Computed values

crystal & case & functional & remark & Δ$_{r}$E for separately adsorbed species [eV] \\
\hline
reaction TaCp(CO)* → Ta(CO)* + (Cp)* on N-terminated ε-TaN(10-11) & - & r2SCAN+rVV10//rev-vdW-DF2 & this method puts whole depositions too far uphill & 1.20 \\
elementary step acac* → CH$_{3}$CCHC(CH$_{3}$)O* + O* on the (110) surface of molybdenum & acac: acetylacetonate & r2SCAN+rVV10//rev-vdW-DF2 & not checked against measurements & -1.87 \\